formula, space group, case, method, remark, result
layered LiMoO2, R-3m, -, TM, -, density of states within about 0.4 eV of the Fermi level 0.261 states/eV per atom
Pd2InO4, I4_1/a, -, DFT-PBEsol, -, density of states within about 0.4 eV of the Fermi level 0.357 states/eV per atom
TiNiP, Pnma, -, DFT-HSE06, -, density of states within about 0.4 eV of the Fermi level 0.424 states/eV per atom
Sc3C2, R-3c, "Ti substituting for Sc, 1 in 18", DFT-HSE06, "doubtful: the cells may differ in a second way, such as a distortion that only some of them made, so their differences needn't come from the stated change", density of states within about 0.4 eV of the Fermi level 0.447 states/eV per atom
NbSi3C4, Pm, "point defect F_i^0, cell size N_atoms = 32", DFT-HSE06, -, density of states within about 0.4 eV of the Fermi level 0.101 states/eV per atom
ZnV2O4, R3m, "point defect v_V^0 (4-fold site), cell size N_atoms = 28", DFT-PBEsol, -, density of states within about 0.4 eV of the Fermi level 0.489 states/eV per atom; spin polarisation near the Fermi level 80.11 %; net spin moment of the cell 11 μB; largest spin moment on one atom 1.436 μB
Fe2Ir5Rh5, P-1, -, DFT-r2SCAN, not the ground state, density of states within about 0.4 eV of the Fermi level 0.999 states/eV per atom; spin polarisation near the Fermi level 2.96 %; largest spin moment on one atom 3.179 μB
LaAlGe, P63/mmc, -, DFT-PBEsol, doubtful, density of states within about 0.4 eV of the Fermi level 0.348 states/eV per atom